Simulation summary

(001) tetragonal Sn₃Mn₈Ca₄Na₄Sb₅ surface in P4mm by r²SCAN → surface formation energy 0.23 J m⁻²
monoclinic TiNbTe₄ (titanium niobium telluride) in P2/m, (001) surface by r²SCAN+D4 → surface formation energy 0.16 J m⁻²
Ca4Pd3Ag in Im-3m, (211) surface by r²SCAN → surface formation energy 0.78 J m⁻²
trigonal CsK₂P (cesium potassium phosphide) in P3̄m1, (0001) surface by r²SCAN+rVV10 → surface formation energy 0.17 J m⁻²
(011) α-nitrogen trifluoride surface by r²SCAN+rVV10 → surface formation energy 0.09 J m⁻²
Mo3C2 in Pmn21, (012) surface by r²SCAN → surface formation energy 2.76 J m⁻²
LuCuZn2Te4 in R3m, (11-20) surface by r²SCAN+rVV10 → surface formation energy 0.57 J m⁻²
(100) orthorhombic Al₂MgSiAs₄ surface in Pmn2₁ by r²SCAN → surface formation energy 0.71 J m⁻²